Simulation summary

Task: estimate the GGA-PBEsol result for Pd3Cd [Pm-3m, #221].
Answer: volume 15.5 Å³ per atom

Task: estimate the MACE-MPA-0 (machine-learned potential) result for Rh7Si [Pmm2].
Answer: volume 13.8 Å³ per atom

Q: What does GGA-PBEsol give for SrMg6AlIn [P4mm, #99]?
A: The volume is 24.6 Å³ per atom.

Task: estimate the r²SCAN result for CuSiP2 [I-42d].
Answer: volume 17.7 Å³ per atom

Task: estimate the SevenNet-l3i5 (machine-learned potential) result for ordered Mg0.4Cd0.6S [R-3m, #166].
Answer: volume 19.8 Å³ per atom

Task: estimate the PET-OMAD-S (machine-learned potential) result for Ta2W4Ga7B [C2].
Answer: volume 14.7 Å³ per atom

Q: What does r²SCAN give for BaSrV4Mo2O16 [C2/m, #12]?
A: The volume is 15.5 Å³ per atom.

Q: What does r²SCAN give for Y3NiPtAg3 [P-62c, #190]?
A: The volume is 21.1 Å³ per atom.

Q: What does GGA-PBEsol give for chalcopyrite ZnSiP2 [I-42d]?
A: The volume is 18.7 Å³ per atom.

Task: estimate the PET-MAD-S 1.6 (machine-learned potential) result for Ta4BP [I422].
Answer: volume 14.4 Å³ per atom

Q: What does SevenNet-0 (machine-learned potential) give for NaSe [P63/mmc, #194]?
A: The volume is 26.1 Å³ per atom.

Q: What does GGA-PBEsol give for Cu2Pt2NiAl5 [Amm2]?
A: The volume is 13.3 Å³ per atom.

Task: estimate the r²SCAN result for Na3BaCa2Sb2Bi [Amm2].
Answer: volume 31.5 Å³ per atom

Task: estimate the GGA-PBEsol result for NiAu5Cu6 [Cmmm, #65].
Answer: volume 13.7 Å³ per atom

Task: estimate the r2SCAN+SOC result for Pb4CdS5 [I4/m].
Answer: volume 25.4 Å³ per atom

Q: What does r²SCAN give for MoPtNi2 [I4/mmm, #139]?
A: The volume is 12.9 Å³ per atom.